Calculated properties

Ba2PdO2F2 [I4/mmm], K substituting for Ba, 1 in 10 by BLYP => density of states within about 0.4 eV of the Fermi level 0.482 states/eV per atom
FeAl5 [I4/mcm, #140], Hg replacing Al (Hg_Al) (2-fold site), 1 in 40 by HISS => density of states within about 0.4 eV of the Fermi level 0.332 states/eV per atom
MnPdO4, N substituting for O (next to 2 Mn and 1 Pd) in a sheet, 1 in 24 by r²SCAN (remark: not the ground state; doubtful) => ionization energy 8.02 eV
Cd2ZnS2Te [Cm] by PBEsol => volume 25.8 Å³ per atom
TiPtTe4 [P-3m1, #164], Bi replacing Pt (Bi_Pt), 1 in 4 by r²SCAN+D3(BJ) => lattice constant a 3.942 Å, lattice constant c 12.47 Å, mean distance from the doped site to its 6 nearest neighbours 2.971 Å, change in volume per atom 5.609 %
KLi2AsBr6 [R-3, #148], (11-20) surface plane, 6.7 Å film by PBEsol => ionization energy 6.83 eV
CaMg2Cu4 [I4/mmm, #139], (100) surface plane, 6.6 Å film by HSE06 => work function 3.97 eV
SrBiAsO5 [P-1, #2], neutral Sr monovacancy (V_Sr), 32-atom cell by LDA => net spin moment of the cell 0.000 μB, largest spin moment on one atom 0.000 μB
PtSbSe [Pmn21, #31] by optB88-vdW (remark: doubtful: it includes the strain energy of another functional's geometry) => formation energy -0.32 eV per atom
Ta2W [C2/m, #12], Nb replacing W (Nb_W), 1 in 12 by WC => density of states within about 0.4 eV of the Fermi level 0.970 states/eV per atom
PtSnSe [Pca21] by PBEsol (remark: doubtful: the gap is so narrow that the bands may be inverted) => hole mass (harmonic mean over directions) 0.353 m_e
CsVS3 [P-1], (100) surface, 10.3 Å film by PBEsol => magnetic moment 0.10 μB per atom
LaRu2Sb2 [I4/mmm, #139] by N12 => density of states within about 0.2 eV of the Fermi level 0.492 states/eV per atom
Ir2S3 [Pbcn, #60], (010) surface plane, 6.0 Å film by vdW-DF2 (remark: doubtful: it includes the strain energy of another functional's geometry) => surface energy 1.10 J/m²
Bi3AsSe2 [C2/c, #15], (010) surface plane, 13.8 Å film by HISS (remark: doubtful: it includes the strain energy of another functional's geometry) => surface energy 0.06 J/m²
MgSc2O [R3m, #160] by MACE-MPA-0 (machine-learned potential) => elastic constant C44 19.43 GPa, Poisson's ratio (Hill average) 0.314, longitudinal speed of sound in a polycrystal 6.366 km/s, transverse speed of sound in a polycrystal 3.313 km/s, elastic Debye temperature 427.1 K